Computed values

r2SCAN+rVV10 gives a surface Mo atom (bonded to O and 10 Mo, and to 2 C of the adsorbate; 0.9 Å below the adsorbate-free surface's top heavy atom) beside intact adsorbed CoCp(CO)2 on Mo(110)-(2×1) with 0.5 ML of O in threefold hollow sites (0.89 nm⁻² coverage) a r(Mo-O) of 2.12 Å, a length of the shortest molybdenum–molybdenum bond of 2.63 Å, a maximum bond distance r_max(Mo–Mo) of 3.36 Å, a shortest Mo–C bond length to the adsorbate of 2.17 Å and a Mo-C bond length to adsorbate (max) of 2.23 Å.